First-principles data

compound	symmetry	method	remark	result	experiment
Ac3La3Sb2Se6	R3	DFT-HSE06	-	calculated band gap 1.15 eV	-
SnMnIr2	Fm-3m	DFT-r2SCAN	-	volume 15.5 Å³ per atom	-
CrMnO4	Cmmm	r²SCAN+U	the magnetic order is undecided	largest atomic moment 2.66 μB; magnetisation 1.03 T; lead of parallel spins over the best other order 0.0 meV per magnetic atom	Mn0.5Cr0.5O2 (alloy, orthorhombically distorted rutile, CaCl2 type, Pnnm): saturation moment per atom = 0.107 μB
AuTlCl2	C2/m	r²SCAN+rVV10	-	volume 26.7 Å³ per atom	-
Tl3TaSe4	P-43m	HSEsol	-	calculated least direct gap 3.85 eV; density 3.90 g/cm³; energy above competing phases 65 meV/atom	-
NH4HPI3	P-1	DFT-r2SCAN	-	density 3.13 g/cm³; energy above competing phases 24 meV/atom; cohesive energy 2.67 eV/atom	-
VTi4Si3	I4/mcm	PBEsol, at 300 K with vibrations	-	volume at 300 K with vibrations by PBEsol 14.50 Å³ per atom	-
Sn2InKS6	Cm	r²SCAN+rVV10	-	net magnetic moment 0.00 μB per atom	-
Na2CuP	Cmcm	DFT-r2SCAN	-	calculated least direct gap 1.01 eV	-
AlBaH5	Pna21	DFT-HSE06	-	calculated least direct gap 3.80 eV	-
VBrCl	P3m1	DFT-PBEsol	-	width W of the frontier d bands 1.25 eV; strongest hopping in the frontier d bands 0.222 eV; dimensions in which the strong hoppings join the ions 2; spread of the frontier d orbitals' levels 0.08 eV	-
Pt11Gd2	P6/mmm	DFT-PBE	-	bulk modulus 191 GPa	-